First-principles data

formula; space group; case; functional; remark; result
NbPtCu; P-6m2; neutral V_Pt center, supercell size: 36 atoms, reference: pure elements; r²SCAN+SOC; doubtful; defect formation energy 2.1 eV
TaVRuAl; F-43m; neutral antisite vanadium on the Ru sublattice, 32 atoms/cell; r2SCAN; doubtful; "mean outward displacement of first-shell atoms from the defect site 0.022 angstrom; largest displacement magnitude among host-lattice atoms 0.032 angstrom"
TaSnS2Se2; P-3m1; neutral V_Ta center, 24 atoms/cell; optB88-vdW; -; electronic density of states near the Fermi level (within about 0.4 eV) 0.293 states/eV per atom
(0 1 0)-oriented Li2Ba2ZrS5 surface; C2/m; 4.0 Å slab; HSE06; -; γ_surf 0.5 J m⁻²
(0001)-oriented MnPt3Sb8 surface; R-3; 7.4 Å slab; r2SCAN; not the ground state; net magnetization 0.2 μB/atom
Sc3RhIn3Sn2; P31m; neutral V_Sn center, 27 atoms/cell; AM05; -; electronic density of states near the Fermi level (within about 0.4 eV) 0.515 states/eV per atom
(1 1 1)-oriented L12 YbIn3 surface; -; 13.2 Å slab; r2SCAN; -; electron work function 3.9 eV
(11-20)-oriented AlNbCN surface; P3m1; 6.4 Å slab; HSE06; doubtful: it includes the strain energy of another functional's geometry; γ_surf 1.5 J m⁻²
(1 0 0)-oriented Sc2MoSi2 surface; P4/mbm; 6.7 Å slab; PBEsol; -; electron work function 3.8 eV
cubic Laves phase ytterbium dialuminide; -; neutral O_i center, 24 atoms/cell; optB86b-vdW; -; electronic density of states near the Fermi level (within about 0.4 eV) 0.447 states/eV per atom
Ag5Al; -; thin film exposing the (11-20) face, ≈9-Å-thick layer, film plane {110} in the underlying cubic frame, outermost Ag exchanged for Au; MS-B86bl; doubtful; electronic density of states near the Fermi level (within about 0.2 eV) 0.370 states/eV per atom
(11-20)-oriented ordered BaS0.25Se0.75 surface; R-3m; 9.2 Å slab; HSE06; -; calculated VBM–CBM gap 2.8 eV